Crystal & Symmetry & Method & Remark & Result \\
\hline
tetragonal NaSrAcCl$_{6}$ & #102 & r2SCAN+rVV10 & - & computed min. direct gap 5.76 eV; computed E$_{gap}$ with SO coupling 5.76 eV \\
cubic Tl$_{4}$MnPu$_{3}$O$_{12}$ & #229 & r2SCAN+U & - & saturation magnetic polarisation J$_{s}$ 0.42 T \\
tetragonal SrCa$_{4}$Co$_{2}$N$_{4}$ & #130 & DFT (r2SCAN) & - & average electron effective mass 1.50 m₀ \\
orthorhombic HoCdRhO$_{4}$ & #74 & hybrid DFT (HSE06) & 4f levels left out & computed band gap E$_{g}$ 1.88 eV \\